| Crystal | Case | Theory | Remark | ⁶⁷Zn quadrupolar coupling constant C_Q [MHz] |
|---|---|---|---|---|
| amorphous phase of InGaZnO₄ (270 K/ps quench) | Zn atom (bonded to 3 O; to 4 O without the defect; 2.72 Å from the defect) at interstitial H (charge -1; as a hydroxyl; nearest metals Ga at 2.4 Å, In at 2.5 Å, Zn at 2.6 Å, In at 2.7 Å and Zn at 2.7 Å) | LAK on r2SCAN geometries | such values missed their lab check; a learned potential made the glass; it may ionize in a larger cell; metals trap two of the electrons, and in HSE06 such forms are almost never as stable as charge +1; includes a lasting rearrangement of the glass | -18.5 |